Calculated properties

RhNi7 (space group Fm-3m) by PET-OMat-S (machine-learned potential) -> average volume per atom 11.3 Å^3/atom
Au2SnSb (space group Fd-3m) by GGA-PBEsol -> ΔEf -0.10 eV per atom
Ag2In5 (space group C2/m) by WC (remark: doubtful: it includes the strain energy of another functional's geometry) -> ΔEf 0.02 eV per atom
yttrium hexaboride (space group Pm-3m, No. 221), +2% equibiaxial strain in (110) by MVS -> density of electronic states g(E) within roughly 0.2 eV on either side of the Fermi level 0.118 states/eV per atom
Na4Cu2PSb (space group Amm2, No. 38) by GGA-PBEsol -> bulk modulus B0 31 GPa
NaNbSe2 (space group P-6m2), on the lattice of NaNbS2 by HSE -> calculated min. direct gap 1.890 eV
CuSnBi (space group R-3m, No. 166), P = 6 GPa by GGA-PBEsol (remark: doubtful) -> density of electronic states g(E) within roughly 0.2 eV on either side of the Fermi level 0.362 states/eV per atom
TiW2Se4Te2 (space group P3m1, No. 156) by r2SCAN+rVV10 -> calculated density 7.847 g/cm3, average nearest-neighbour interatomic distance 2.610 angstrom, cell parameter a 3.399 angstrom, lattice parameter c 20.87 angstrom, average Ti-site bond length (6 nearest neighbors) 2.728 angstrom